DFT results

[r2SCAN meta-GGA] SnTaSe2 in P-6m2: density = 8.04 g/cm³, energy above competing phases = 22 meV/atom, cohesive energy = 4.75 eV/atom, states at Fermi level = 0.31 per eV per atom